First-principles data

tetragonal Ca5Ge3O in #140; r2SCAN; maximum local magnetic moment 0.13 μ_B; spontaneous magnetization 0.00 T; absolute DOS spin polarization at EF 0.00 %; energy of the lowest non-ferromagnetic order relative to the ferromagnetic state -13 meV per magnetic atom
rhombohedral Er2Cu11Ga6 in #166; r2SCAN; volume 14 Å³/atom